| compound | symmetry | system | theory | remark | result |
|---|---|---|---|---|---|
| Li2CaGd3Ru2O12 | #1 | - | r2SCAN | - | shear modulus of elasticity 62 GPa; elastic modulus (E) 161 GPa |
| Li3Mn(IO3)6 | #2 | - | HSE06 | - | theoretical Eg (direct) 2.95 eV |
| Sr3Zr2O7 | #139 | - | a calculation of effective masses (r2SCAN on HSE06's structure, without spin-orbit coupling) | - | avg. mh* 1.89 mₑ; smallest principal effective mass of holes 1.25 mₑ; largest principal effective mass of holes 2.54 mₑ; hole density-of-states effective mass 3.04 mₑ; splitting between the top two valence bands at the VBM 0.30 eV; minimum splitting between the top two valence bands near the VBM 0.00 eV |
| alumotantite (AlTaO4) | - | (010) face, atoms: as cut | r2SCAN+rVV10 | - | semilocal ionisation potential IP = E_vac − EV 5.98 eV; electron affinity at the semilocal level 2.07 eV |
| InSbTe3 | #160 | - | vdW-DF-cx | - | E_exf 24.6 meV Å⁻² |
| CaAlBi | #129 | - | r2SCAN+rVV10 | - | magnetic moment per atom 0.00 μ_B/atom |
| K3In2Te4 | #58 | - | r2SCANh | - | D_calc 4.05 g cm⁻³; energy above the convex hull of competing phases 57 meV/atom |
| Mg2Al2Te2S3 | #164 | - | HSE06 | - | theoretical Eg (direct) 3.65 eV |
| Pb3TeSe2 | #164 | (10-12) face | band alignment in G0W0 (on r2SCAN's bands) | about 0.5 eV more on a face of like energy | ΔEc relative to GaAs (G0W0, most stable surface) -0.07 eV |
| Bi4TeS5 | #11 | - | r2SCAN+rVV10 | - | shear modulus of elasticity 12 GPa; elastic modulus (E) 30 GPa |
| In4SnO8 | C2/m | - | r2SCAN | - | magnetic moment per atom 0.00 μ_B/atom |
| MgNiIr | #74 | - | r2SCAN | the magnetic order is undecided | magnetic moment per atom 0.02 μ_B/atom |
| Rh2NbIn | #139 | (213) face | r2SCAN+rVV10 | - | work function φ 4.12 eV |
| V3AsN | #63 | rich: N | PBEsol | - | γ (most stable face and termination, N-rich limit) 1.29 J m⁻²; Φ (lowest-energy face, lowest-energy termination, N-rich limit) 4.15 eV |
| Sr4CoTaO8 | #65 | - | r2SCAN | - | formation enthalpy -2.90 eV per atom |
| La3Rh6Sb5 | Pmmn | - | r2SCAN | - | D_calc 8.93 g cm⁻³; energy above the convex hull of competing phases 3 meV/atom; cohesive energy of the solid 5.01 eV per atom; density of states at the Fermi level 0.58 per eV per atom |
| ZnSnBiAs | #160 | (01-12) face | r2SCAN+rVV10 | - | surface energy per unit area 0.48 J m⁻² |
| CsSrBr3 | Pnma | - | r2SCAN+rVV10 | - | magnetic moment per atom 0.00 μ_B/atom |
| Ti2TaSn | #225 | - | r2SCAN | - | formation enthalpy -0.21 eV per atom |
| RbNa(OH)2 | #140 | - | r2SCAN+rVV10 | - | magnetic moment per atom 0.00 μ_B/atom |
| CaAsP2 | #2 | - | HSE06 | - | magnetic moment per atom 0.00 μ_B/atom |
| NaAcS2 | R-3m | - | r2SCAN | - | formation enthalpy -2.10 eV per atom |
| Ga3AlP4 | I-42m | - | a search for surface states (r2SCAN) | may differ on a face or cut of like energy | theoretical extent of unoccupied surface states into the band gap 0.48 eV; theoretical energy by which filled surface states extend into the bandgap 0.00 eV; theoretical energy range of the band gap covered by surface states 0.48 eV |
| Sc8Ni2Ru | C2/m | (11-1) surface, no spin | r2SCAN | - | work function φ 2.78 eV |